DFT results

* niobium titanium oxide NbTi3O8 [Cmmm], neutral Ti vacancy (site 1 of 2), simulation box of 24 atoms: r2SCAN average nearest-neighbor outward relaxation at the defect site 0.173 Å, largest displacement magnitude among host-lattice atoms 0.255 Å
* magnesium zinc oxide Mg4Zn3O7 [Cm], neutral Zn vacancy (site 3 of 3), simulation box of 28 atoms: PBEsol average nearest-neighbor outward relaxation at the defect site 0.128 Å, largest displacement magnitude among host-lattice atoms 0.169 Å
* vanadium tungsten sulfide VWS4 [P-6m2], neutral S-on-W antisite, simulation box of 24 atoms: PBE+D3(BJ) average nearest-neighbor outward relaxation at the defect site 0.024 Å, largest displacement magnitude among host-lattice atoms 0.059 Å
* titanium gallium arsenide Ti2GaAs3 [P-6m2], neutral As vacancy (6-fold site), simulation box of 24 atoms: PBE average nearest-neighbor outward relaxation at the defect site 0.078 Å, largest displacement magnitude among host-lattice atoms 0.105 Å
* GaAlNP [P3m1], neutral Ga vacancy (next to 1 N and 3 P), -1% biaxial strain in the (0001) plane of the ordered structure, 32-atom supercell: LDA average nearest-neighbor outward relaxation at the defect site -0.241 Å, largest displacement magnitude among host-lattice atoms 0.449 Å
* InGa4AlN6 [Cm], neutral Ga vacancy (site 3 of 4), 36-atom cell: LDA average nearest-neighbor outward relaxation at the defect site 0.255 Å, largest displacement magnitude among host-lattice atoms 0.309 Å
* aluminum indium antimonide Al3InSb4 [P-43m], neutral Al-on-In antisite, simulation box of 32 atoms: PBE average nearest-neighbor outward relaxation at the defect site -0.125 Å, largest displacement magnitude among host-lattice atoms 0.125 Å
* titanium tantalum telluride TiTaTe4 [P-3m1], neutral Te vacancy (next to 3 Ta), simulation box of 24 atoms: PBE+D3(BJ) average nearest-neighbor outward relaxation at the defect site -0.317 Å, largest displacement magnitude among host-lattice atoms 0.410 Å
* tetragonal Pt3Al [P4/mbm], neutral Al vacancy, simulation box of 32 atoms: PBEsol average nearest-neighbor outward relaxation at the defect site -0.032 Å, largest displacement magnitude among host-lattice atoms 0.104 Å
* ZnIn2S4 [I41/amd], neutral S vacancy, 28-atom cell: PBEsol average nearest-neighbor outward relaxation at the defect site -0.048 Å, largest displacement magnitude among host-lattice atoms 1.179 Å
* GeSi3O8 [C2/m], neutral O vacancy (site 1 of 3), simulation box of 36 atoms: PBEsol average nearest-neighbor outward relaxation at the defect site -0.139 Å, largest displacement magnitude among host-lattice atoms 0.620 Å
* Ga2AsP [P-4m2], neutral Ga-on-P antisite, simulation box of 32 atoms: PBE average nearest-neighbor outward relaxation at the defect site 0.082 Å, largest displacement magnitude among host-lattice atoms 0.088 Å
* SbFeO3 [R3m], neutral Sb-on-Fe antisite, simulation box of 30 atoms: PBE (remark: doubtful: the result may have an error that comes from the set-up or the analysis) average nearest-neighbor outward relaxation at the defect site -0.029 Å
* hafnium titanium oxide HfTiO4 [C2/m], neutral O vacancy (site 2 of 4), simulation box of 36 atoms: PBEsol average nearest-neighbor outward relaxation at the defect site 0.013 Å, largest displacement magnitude among host-lattice atoms 0.120 Å
* gallium aluminum arsenide Ga2AlAs3 [Imm2], neutral Ga vacancy, simulation box of 30 atoms: PBE average nearest-neighbor outward relaxation at the defect site -0.206 Å, largest displacement magnitude among host-lattice atoms 0.256 Å
* potassium niobium oxide K3NbO8 [I-42m], neutral K vacancy (12-fold site), simulation box of 24 atoms: r2SCAN average nearest-neighbor outward relaxation at the defect site 0.051 Å, largest displacement magnitude among host-lattice atoms 0.105 Å